Compound	Space group	Functional	Remark	Result
ZnBeSe2	Cm	r²SCAN	-	rigidity modulus 39.3 GPa; Young's modulus of elasticity 99.6 GPa; ν 0.27; density ρ 4.84 g/cc; bulk modulus of elasticity 71.2 GPa; universal anisotropy factor A$_{U}$ 0.18
PdNi$_{3}$Sr$_{2}$Ge$_{4}$	P-4m2	r²SCAN	-	interband imaginary permittivity ε″ at 3 eV 6.7; interband imaginary permittivity ε″ at 5 eV 6.8
SnPbCa$_{2}$Te$_{4}$	P4/mmm	r²SCAN+rVV10	-	E(VB) − E(VB−1) 0.58 eV
PdCo$_{2}$Se$_{6}$	C2/m	r²SCAN+rVV10	elastically unstable	elastic stiffness C11 69.1 GPa; elastic stiffness C12 53.0 GPa; elastic stiffness C13 32.1 GPa; elastic stiffness C22 136 GPa; elastic stiffness C23 75.5 GPa; elastic stiffness C33 128 GPa